First-principles data

Crystal	Space group	System	Functional	E_vac − E_VBM [eV]
monoclinic Bi2Sb2Se3Te3(010) surface	Cm, No. 8	8.4 Å slab	DFT (PBEsol)	4.74
hexagonal CdCaAsBr(11-20) surface	P-6m2, No. 187	4.8 Å slab	DFT (PBEsol)	4.82